Simulation summary

r2SCAN predicts that KNaTeBr6 (No. 149) (+0.5% uniaxial strain parallel to [11-20]) (remark: without LO-TO splitting) has a highest zone-center phonon frequency of 195 cm⁻¹.

r2SCAN gives MgHf2C (No. 160) a density of states within about 0.2 eV of the Fermi level of 0.569 states/eV per atom, a mean Fermi velocity of 3.714 10⁵ m/s, a Drude plasma energy (mean over directions) of 3.983 eV, a Drude plasma energy (in the basal plane) of 4.546 eV, a Drude plasma energy (along c) of 2.501 eV and a resistivity times mean free path, ρλ (mean over directions) of 15.15 10⁻¹⁶ Ω m².

r2SCAN predicts that Ga4NP2As (No. 25) has a density of 4.887 g/cm³, a mean distance to the nearest neighbour of 2.250 Å, a lattice constant a of 3.740 Å, a lattice constant b of 3.740 Å, a lattice constant c of 10.44 Å and a mean distance from the As site to its 4 nearest neighbours of 2.388 Å.

MACE-MPA-0 (machine-learned potential) gives CuNi4Zn5 (No. 123) an elastic constant C44 of 98.25 GPa, a Poisson's ratio (Hill average) of 0.334, a longitudinal speed of sound in a polycrystal of 4.933 km/s, a transverse speed of sound in a polycrystal of 2.462 km/s and an elastic Debye temperature of 356.5 K.